DFT results

compound  system  method  remark  result
amorphous In-Ga-Zn oxide (In:Ga:Zn = 2:3:1)  O atom (bonded to 1 In, 1 Ga and 1 Zn; 3.49 Å from the defect) at an O vacancy holding two H (charge 0; as two H on metals; the missing O was bonded to 1 In and 2 Ga; nearest metals Ga at 2.0 Å, In at 2.1 Å, Ga at 2.5 Å, In at 3.0 Å and Ga at 3.4 Å)  r²SCAN  such values missed their lab check; a learned potential made the glass  ¹⁷O QCC (C_Q) 4.35 MHz; electric field gradient asymmetry parameter 0.30
Ga₂O₃ in the amorphous state  O atom (bonded to 3 Ga; 3.10 Å from the defect) at interstitial H (charge +1; as a hydroxyl; nearest metals Ga at 2.4 Å, Ga at 2.4 Å, Ga at 2.8 Å, Ga at 3.0 Å and Ga at 3.3 Å)  r²SCAN  such values missed their lab check; a learned potential made the glass  ¹⁷O QCC (C_Q) 5.49 MHz; electric field gradient asymmetry parameter 0.05
amorphous InGaZnO₄ generated with a cooling rate of 270 K/ps  O atom (bonded to 1 In, 1 Ga and 2 Zn; 3.09 Å from the defect) at an O vacancy holding one H (charge -1; as H on metal; the missing O was bonded to 1 In, 1 Ga and 2 Zn; nearest metals Ga at 1.7 Å, Zn at 1.9 Å, In at 2.1 Å, Zn at 2.2 Å and Zn at 3.4 Å)  LAK on r2SCAN geometries  such values missed their lab check; a learned potential made the glass; metals trap two of the electrons, and in HSE06 such forms are almost never as stable as charge +1  ¹⁷O QCC (C_Q) 3.69 MHz
amorphous In-Ga-Zn-O (In:Ga:Zn = 1:2:1)  O atom (bonded to 2 Ga and 1 Zn at 1.87 to 1.93 Å), no defects, quench #7  HSE06 on r2SCAN geometries  such values missed their lab check; a learned potential made the glass  ¹⁷O QCC (C_Q) 4.92 MHz
amorphous ternary oxide containing indium and gallium in a mole ratio of 1 to 1  O atom (bonded to 2 In and 2 Ga at 1.88 to 2.35 Å), no defects, quench #6  HSE06 on r2SCAN geometries  such values missed their lab check; a learned potential made the glass  ¹⁷O QCC (C_Q) -2.19 MHz
amorphous ternary oxide containing indium and gallium in a mole ratio of 1 to 2  O atom (bonded to 1 In and 2 Ga; 3.98 Å from the defect) at an O vacancy holding one H (charge -1; as H on metal; the missing O was bonded to 2 In and 2 Ga; nearest metals In at 1.8 Å, Ga at 2.0 Å, In at 2.1 Å, Ga at 2.5 Å and Ga at 3.7 Å)  HSE06 on r2SCAN geometries  such values missed their lab check; a learned potential made the glass; metals trap two of the electrons, and in HSE06 such forms are almost never as stable as charge +1  ¹⁷O QCC (C_Q) 5.37 MHz
amorphous ternary oxide containing gallium and zinc in a mole ratio of 1 to 2  O atom (bonded to 4 Zn; 3.01 Å from the defect) at interstitial H (charge -1; as a hydroxyl; nearest metals Zn at 2.2 Å, Zn at 2.4 Å, Zn at 2.5 Å, Zn at 2.6 Å and Zn at 2.7 Å)  HSE06 on r2SCAN geometries  such values missed their lab check; a learned potential made the glass; metals trap two of the electrons, and in HSE06 such forms are almost never as stable as charge +1; includes a lasting rearrangement of the glass; the sign means little, as η is near 1  ¹⁷O QCC (C_Q) -1.95 MHz
amorphous In-Ga-Zn oxide (In:Ga:Zn = 3:1:1)  O atom (bonded to 2 In and 1 Ga at 1.83 to 2.19 Å), defect-free, quenched sample 5  r²SCAN  such values missed their lab check; a learned potential made the glass  ¹⁷O QCC (C_Q) 4.86 MHz; electric field gradient asymmetry parameter 0.14
amorphous ternary oxide containing indium and zinc in a mole ratio of 1 to 5  O atom (bonded to 1 In and 3 Zn; 3.70 Å from the defect) at interstitial H (charge -1; as a hydroxyl; nearest metals Zn at 2.0 Å, Zn at 2.3 Å, Zn at 2.5 Å, Zn at 2.5 Å and Zn at 2.8 Å)  LAK on r2SCAN geometries  such values missed their lab check; a learned potential made the glass; it may ionize in a larger cell; metals trap two of the electrons, and in HSE06 such forms are almost never as stable as charge +1  ¹⁷O QCC (C_Q) 1.56 MHz
amorphous In-Ga-Zn oxide (In:Ga:Zn = 3:2:1)  O atom (bonded to 1 In, 1 Ga and 1 Zn; 3.94 Å from the defect) at an O vacancy holding one H (charge -1; as H on metal; the missing O was bonded to 3 In; nearest metals In at 1.9 Å, In at 2.0 Å, In at 2.4 Å, In at 3.0 Å and Ga at 3.5 Å)  LAK on r2SCAN geometries  such values missed their lab check; a learned potential made the glass; metals trap two of the electrons, and in HSE06 such forms are almost never as stable as charge +1  ¹⁷O QCC (C_Q) 4.21 MHz
amorphous ternary oxide containing gallium and zinc in a mole ratio of 1 to 5  O atom (bonded to 4 Zn at 1.98 to 2.05 Å), no defects, quench #3  HSE06 on r2SCAN geometries  such values missed their lab check; a learned potential made the glass  ¹⁷O QCC (C_Q) -1.76 MHz
amorphous In-Ga-Zn-O (In:Ga:Zn = 1:3:6)  O atom (bonded to 1 In, 1 Ga and 1 Zn; 3.60 Å from the defect) at an O vacancy (charge 0; the missing O was bonded to 1 In, 1 Ga and 2 Zn; nearest metals In at 1.6 Å, Ga at 1.9 Å, Zn at 2.1 Å, Zn at 2.1 Å and Zn at 3.5 Å)  LAK on r2SCAN geometries  such values missed their lab check; a learned potential made the glass  ¹⁷O QCC (C_Q) 3.27 MHz
amorphous In-Ga-Zn oxide (In:Ga:Zn = 2:1:2)  O atom (bonded to 3 In; 3.07 Å from the defect) at an O vacancy holding one H (charge +1; as H on metal; the missing O was bonded to 1 Ga and 3 Zn; nearest metals Zn at 2.0 Å, Zn at 2.2 Å, Ga at 2.3 Å, Zn at 2.7 Å and Zn at 3.3 Å)  HSE06 on r2SCAN geometries  such values missed their lab check; a learned potential made the glass  ¹⁷O QCC (C_Q) 2.87 MHz
amorphous In-Ga-Zn-O (In:Ga:Zn = 2:1:3)  O atom (bonded to 2 In, 1 Ga and 1 Zn; 2.88 Å from the defect) at interstitial H (charge -1; as H on metal; nearest metals Ga at 1.6 Å, In at 2.1 Å, In at 2.9 Å, Zn at 3.4 Å and Ga at 3.7 Å)  HSE06 on r2SCAN geometries  such values missed their lab check; a learned potential made the glass; usually not the lowest form at this charge; includes a lasting rearrangement of the glass  ¹⁷O QCC (C_Q) -2.60 MHz
amorphous In-Ga oxide (In:Ga = 1:5)  O atom (bonded to 3 Ga; 3.42 Å from the defect) at interstitial H (charge -1; as a hydroxyl; nearest metals Ga at 2.3 Å, Ga at 2.5 Å, Ga at 2.6 Å, Ga at 2.7 Å and Ga at 2.9 Å)  HSE06 on r2SCAN geometries  such values missed their lab check; a learned potential made the glass; metals trap two of the electrons, and in HSE06 such forms are almost never as stable as charge +1; includes a lasting rearrangement of the glass  ¹⁷O QCC (C_Q) 6.12 MHz
amorphous ternary oxide containing gallium and zinc in a mole ratio of 5 to 1  O atom (bonded to 2 Ga and 1 Zn; 3.00 Å from the defect) at an O vacancy holding one H (charge -1; as H on metal; the missing O was bonded to 3 Ga; nearest metals Ga at 1.8 Å, Ga at 1.8 Å, Ga at 1.9 Å, Zn at 3.6 Å and Ga at 3.6 Å)  HSE06 on r2SCAN geometries  such values missed their lab check; a learned potential made the glass; metals trap two of the electrons  ¹⁷O QCC (C_Q) 5.94 MHz
amorphous ternary oxide containing gallium and zinc in a mole ratio of 1 to 1  O atom (bonded to 2 Ga and 2 Zn at 1.81 to 2.48 Å), no defects, quench #7  r²SCAN  such values missed their lab check; a learned potential made the glass  ¹⁷O QCC (C_Q) 4.34 MHz; electric field gradient asymmetry parameter 0.55
amorphous In-Ga-Zn-O (In:Ga:Zn = 1:4:1)  O atom (bonded to 3 Ga; to 1 In and 2 Ga without the defect; 2.43 Å from the defect) at interstitial H (charge -1; as a hydroxyl; nearest metals Ga at 2.4 Å, Ga at 2.7 Å, In at 2.8 Å, In at 3.0 Å and Ga at 3.1 Å)  HSE06 on r2SCAN geometries  such values missed their lab check; a learned potential made the glass; metals trap two of the electrons, and in HSE06 such forms are almost never as stable as charge +1  ¹⁷O QCC (C_Q) 2.52 MHz
amorphous ternary oxide containing indium and gallium in a mole ratio of 2 to 1  O atom (bonded to 4 In; 3.53 Å from the defect) at interstitial H (charge +1; as a hydroxyl; nearest metals In at 2.5 Å, In at 2.7 Å, In at 2.7 Å, In at 2.8 Å and In at 2.9 Å)  r²SCAN  such values missed their lab check; a learned potential made the glass  ¹⁷O QCC (C_Q) 2.14 MHz; electric field gradient asymmetry parameter 0.39
amorphous In-Ga-Zn-O (In:Ga:Zn = 1:1:4)  O atom (bonded to 2 In and 2 Zn; 3.00 Å from the defect) at interstitial H (charge -1; as H on metal; nearest metals Zn at 1.7 Å, In at 2.0 Å, Zn at 2.8 Å, In at 3.3 Å and Zn at 3.4 Å)  LAK on r2SCAN geometries  such values missed their lab check; a learned potential made the glass; usually not the lowest form at this charge  ¹⁷O QCC (C_Q) 3.01 MHz
amorphous ternary oxide containing indium and zinc in a mole ratio of 1 to 1  O atom (bonded to 1 In and 3 Zn at 1.95 to 2.13 Å), no defects, quench #7  r²SCAN  such values missed their lab check; a learned potential made the glass  ¹⁷O QCC (C_Q) 2.19 MHz; electric field gradient asymmetry parameter 0.83
amorphous In-Zn oxide (In:Zn = 2:1)  O atom (bonded to 2 In and 2 Zn at 2.01 to 2.10 Å), defect-free, quenched sample 5  HSE06 on r2SCAN geometries  such values missed their lab check; a learned potential made the glass  ¹⁷O QCC (C_Q) 2.42 MHz
amorphous ternary oxide containing indium and gallium in a mole ratio of 3 to 1  O atom (bonded to 3 In; to 4 In without the defect; 2.63 Å from the defect) at an O vacancy (charge 0; the missing O was bonded to 4 In; nearest metals In at 1.7 Å, In at 2.2 Å, In at 2.4 Å, In at 2.8 Å and In at 3.3 Å)  r²SCAN  such values missed their lab check; a learned potential made the glass; it may ionize in a larger cell  ¹⁷O QCC (C_Q) -2.15 MHz; electric field gradient asymmetry parameter 0.52
amorphous ternary oxide containing indium and zinc in a mole ratio of 5 to 1  O atom (bonded to 4 In; 3.05 Å from the defect) at an O vacancy holding two H (charge 0; as two H on metals; the missing O was bonded to 3 In; nearest metals In at 1.8 Å, In at 2.3 Å, In at 2.4 Å, In at 3.1 Å and In at 3.3 Å)  HSE06 on r2SCAN geometries  such values missed their lab check; a learned potential made the glass; the sign means little, as η is near 1  ¹⁷O QCC (C_Q) 2.47 MHz
amorphous ternary oxide containing gallium and zinc in a mole ratio of 2 to 1  O atom (bonded to 3 Ga and 1 Zn; 3.00 Å from the defect) at interstitial H (charge -1; as a hydroxyl; nearest metals Zn at 2.3 Å, Ga at 2.4 Å, Ga at 2.5 Å, Ga at 2.7 Å and Ga at 2.8 Å)  r²SCAN  such values missed their lab check; a learned potential made the glass; metals trap two of the electrons; includes a lasting rearrangement of the glass  ¹⁷O QCC (C_Q) 3.39 MHz; electric field gradient asymmetry parameter 0.72
amorphous ternary oxide containing indium and zinc in a mole ratio of 1 to 2  O atom (bonded to 1 In and 3 Zn; 2.99 Å from the defect) at an O vacancy holding two H (charge +2; as one H on metal and a hydroxyl; the missing O was bonded to 2 In and 2 Zn; nearest metals Zn at 1.9 Å, In at 2.4 Å, Zn at 2.7 Å, In at 2.7 Å and Zn at 3.1 Å)  r²SCAN  such values missed their lab check; a learned potential made the glass  ¹⁷O QCC (C_Q) -3.71 MHz; electric field gradient asymmetry parameter 0.46
amorphous ternary oxide containing indium and zinc in a mole ratio of 1 to 3  O atom (bonded to 1 In and 3 Zn at 1.96 to 2.13 Å), no defects, quench #7  r²SCAN  such values missed their lab check; a learned potential made the glass  ¹⁷O QCC (C_Q) 3.34 MHz; electric field gradient asymmetry parameter 0.86
amorphous In-Ga-Zn-O (In:Ga:Zn = 4:1:1)  O atom (bonded to 1 In and 2 Zn; 3.76 Å from the defect) at an O vacancy holding one H (charge +1; as H on metal; the missing O was bonded to 3 In and 1 Zn; nearest metals In at 2.2 Å, In at 2.3 Å, Zn at 2.5 Å, In at 2.6 Å and Ga at 3.3 Å)  HSE06 on r2SCAN geometries  such values missed their lab check; a learned potential made the glass  ¹⁷O QCC (C_Q) 4.91 MHz